Simulation summary

- ZnCd (space group Fd-3m): DFT (PBE) near-Fermi-level density of states (DOS, window half-width ≈ 0.2 eV) 0.344 states/eV per atom, mean Fermi velocity ⟨v$_{F}$⟩ 15.97 10⁵ m/s
- Fe$_{2}$CoAu intermetallic (space group P4/mmm, tetragonal), -3% equibiaxial strain in (110): DFT (PBEsol) near-Fermi-level density of states (DOS, window half-width ≈ 0.2 eV) 0.919 states/eV per atom, mean Fermi velocity ⟨v$_{F}$⟩ 2.851 10⁵ m/s, spin polarisation near the Fermi level -64.57 %, largest on-site spin moment 2.642 μ_B
- Na2ZrWS4 (space group P-6m2), +1% biaxial strain in the (11-20) plane: DFT (PBE) near-Fermi-level density of states (DOS, window half-width ≈ 0.2 eV) 0.718 states/eV per atom, E$_{strain}$ 0.595 meV/atom, mean in-plane stress (negative in compression) 0.793 GPa
- Ag4CuNiGe2 (space group Pmm2), on the lattice of Ag4CuNiSn2: DFT (PBE) near-Fermi-level density of states (DOS, window half-width ≈ 0.2 eV) 0.364 states/eV per atom
- BaSrRu$_{2}$O$_{6}$ (barium strontium ruthenium oxide) (space group Imm2, orthorhombic), uniaxial strain ∥ [010]: +3%: DFT (PBEsol) near-Fermi-level density of states (DOS, window half-width ≈ 0.2 eV) 0.544 states/eV per atom, spin polarisation near the Fermi level -12.42 %, largest on-site spin moment 1.113 μ_B, E$_{strain}$ 7.964 meV/atom, σ (uniaxial, tension positive) 6.473 GPa
- CoTi2 (space group Fm-3m): DFT-LDA near-Fermi-level density of states (DOS, window half-width ≈ 0.2 eV) 0.914 states/eV per atom
- Ru$_{3}$Co intermetallic (space group Cmmm, orthorhombic): DFT (PBE) near-Fermi-level density of states (DOS, window half-width ≈ 0.2 eV) 1.413 states/eV per atom, mean Fermi velocity ⟨v$_{F}$⟩ 3.779 10⁵ m/s, spin polarisation near the Fermi level -7.76 %, largest on-site spin moment 1.701 μ_B
- Ti$_{5}$Al$_{2}$C$_{3}$ (titanium aluminum carbide) (space group R$\bar{3}$m, rhombohedral), +3% (0001) biaxial strain, out-of-plane dimension fixed: r2SCAN meta-GGA near-Fermi-level density of states (DOS, window half-width ≈ 0.2 eV) 0.299 states/eV per atom, E$_{strain}$ 29.15 meV/atom, mean in-plane stress (negative in compression) 11.25 GPa
- Ti$_{2}$HfCN$_{2}$ (space group P3m1, trigonal), +2.4% equibiaxial strain in (0001): TPSS near-Fermi-level density of states (DOS, window half-width ≈ 0.2 eV) 0.355 states/eV per atom, E$_{strain}$ 18.71 meV/atom, mean in-plane stress (negative in compression) 12.02 GPa
- Pb$_{3}$CGe$_{2}$ (space group P3m1, trigonal): revPBE near-Fermi-level density of states (DOS, window half-width ≈ 0.2 eV) 0.194 states/eV per atom
- MoFeB$_{2}$ (molybdenum iron boride) (space group Pmc2$_{1}$, orthorhombic): WC near-Fermi-level density of states (DOS, window half-width ≈ 0.2 eV) 0.628 states/eV per atom, spin polarisation near the Fermi level -38.79 %, largest on-site spin moment 1.356 μ_B
- NiSi (space group P63/mmc), started as wurtzite: RPBE near-Fermi-level density of states (DOS, window half-width ≈ 0.2 eV) 0.560 states/eV per atom, mean Fermi velocity ⟨v$_{F}$⟩ 6.429 10⁵ m/s, total-energy difference E − E_P213 431.9 meV/atom
- GaVS$_{4}$ (gallium vanadium sulfide) (space group Cmmm, orthorhombic): RPBE (remark: doubtful) near-Fermi-level density of states (DOS, window half-width ≈ 0.2 eV) 0.392 states/eV per atom
- FePtPdNi intermetallic (space group Pmmm, orthorhombic), at a pressure of 8 GPa: WC near-Fermi-level density of states (DOS, window half-width ≈ 0.2 eV) 0.788 states/eV per atom, mean Fermi velocity ⟨v$_{F}$⟩ 3.181 10⁵ m/s, spin polarisation near the Fermi level -55.50 %, largest on-site spin moment 3.129 μ_B
- VPtSi (vanadium platinum silicide) (space group F$\bar{4}$3m, cubic): DFT (PBEsol) near-Fermi-level density of states (DOS, window half-width ≈ 0.2 eV) 0.804 states/eV per atom, spin polarisation near the Fermi level 95.42 %, largest on-site spin moment 0.975 μ_B
- TaAs$_{2}$ (tantalum arsenide) (space group P6$_{2}$22, hexagonal): r²SCAN+SOC near-Fermi-level density of states (DOS, window half-width ≈ 0.2 eV) 0.496 states/eV per atom
- CaCdSn intermetallic (space group P$\bar{6}$2m, hexagonal): PBE+D3(BJ) near-Fermi-level density of states (DOS, window half-width ≈ 0.2 eV) 0.143 states/eV per atom
- VSTe (space group P$\bar{3}$m1, trigonal), cell parameters taken from MoSTe: DFT-LDA near-Fermi-level density of states (DOS, window half-width ≈ 0.2 eV) 1.058 states/eV per atom, spin polarisation near the Fermi level -4.61 %, largest on-site spin moment 0.203 μ_B
- Ba$_{2}$InBi intermetallic (space group Amm2, orthorhombic): WC near-Fermi-level density of states (DOS, window half-width ≈ 0.2 eV) 0.526 states/eV per atom, mean Fermi velocity ⟨v$_{F}$⟩ 3.673 10⁵ m/s
- NaMoC$_{3}$ (sodium molybdenum carbide) (space group Pm$\bar{3}$m, cubic), cell parameters taken from NaMoO$_{3}$: DFT (PBE) (remark: doubtful) near-Fermi-level density of states (DOS, window half-width ≈ 0.2 eV) 0.602 states/eV per atom
- isoferroplatinum (Pt$_{3}$Fe): SCAN (remark: not the ground state) near-Fermi-level density of states (DOS, window half-width ≈ 0.2 eV) 0.807 states/eV per atom, mean Fermi velocity ⟨v$_{F}$⟩ 4.171 10⁵ m/s, spin polarisation near the Fermi level -17.15 %, largest on-site spin moment 3.535 μ_B [lab value: ordered moment = 3.3 μB (Cu3Au type, for Fe, atomically ordered, neutron diffraction)]
- RuIr intermetallic (space group P4/mmm, tetragonal): r2SCAN meta-GGA near-Fermi-level density of states (DOS, window half-width ≈ 0.2 eV) 0.891 states/eV per atom, mean Fermi velocity ⟨v$_{F}$⟩ 7.106 10⁵ m/s
- TiNb$_{2}$N$_{3}$ (titanium niobium nitride) (space group P$\bar{3}$m1, trigonal): DFT (PBEsol) near-Fermi-level density of states (DOS, window half-width ≈ 0.2 eV) 0.451 states/eV per atom
- InGa$_{2}$Sb$_{2}$Bi (space group P3m1, trigonal): DFT-LDA (remark: doubtful) near-Fermi-level density of states (DOS, window half-width ≈ 0.2 eV) 0.046 states/eV per atom
- Ti$_{3}$GaN$_{4}$ (titanium gallium nitride) (space group Pm$\bar{3}$m, cubic), cell parameters taken from ScTi$_{3}$N$_{4}$: DFT-LDA near-Fermi-level density of states (DOS, window half-width ≈ 0.2 eV) 0.466 states/eV per atom
- CoAgCu$_{2}$ intermetallic (space group Pmm2, orthorhombic), uniaxial strain ∥ [001]: -1.6%: AM05 near-Fermi-level density of states (DOS, window half-width ≈ 0.2 eV) 0.911 states/eV per atom, mean Fermi velocity ⟨v$_{F}$⟩ 2.864 10⁵ m/s, spin polarisation near the Fermi level -62.56 %, largest on-site spin moment 1.498 μ_B, E$_{strain}$ 1.661 meV/atom, σ (uniaxial, tension positive) -2.494 GPa
- Mn5FeSn2 (space group Amm2), -1.2% biaxial strain in the (010) plane: DFT (PBE) near-Fermi-level density of states (DOS, window half-width ≈ 0.2 eV) 0.822 states/eV per atom, spin polarisation near the Fermi level 6.76 %, largest on-site spin moment 1.736 μ_B, E$_{strain}$ 3.559 meV/atom, mean in-plane stress (negative in compression) -3.422 GPa
- Pt3Se4S2 (space group R3), +1% biaxial strain in the (0001) plane: PBE+D3(BJ) (remark: doubtful) near-Fermi-level density of states (DOS, window half-width ≈ 0.2 eV) 0.174 states/eV per atom
- Co$_{3}$Cu$_{3}$Ni$_{2}$ intermetallic (space group Pmm2, orthorhombic): DFT-LDA near-Fermi-level density of states (DOS, window half-width ≈ 0.2 eV) 1.198 states/eV per atom, spin polarisation near the Fermi level -67.22 %, largest on-site spin moment 1.530 μ_B
- TaSnSe$_{4}$ (tantalum tin selenide) (space group P$\bar{3}$m1, trigonal), +3% equibiaxial strain in (0001): DFT (PBE) near-Fermi-level density of states (DOS, window half-width ≈ 0.2 eV) 0.395 states/eV per atom
- ThOs$_{2}$Si$_{2}$ (thorium osmium silicide) (space group I4/mmm, tetragonal), uniaxial strain ∥ [001]: +1.5%: DFT (PBEsol) near-Fermi-level density of states (DOS, window half-width ≈ 0.2 eV) 0.542 states/eV per atom, E$_{strain}$ 2.632 meV/atom, σ (uniaxial, tension positive) 2.985 GPa
- Ti3NiSi4 (space group Pm), -0.75% uniaxial strain along [001]: r2SCAN meta-GGA near-Fermi-level density of states (DOS, window half-width ≈ 0.2 eV) 0.486 states/eV per atom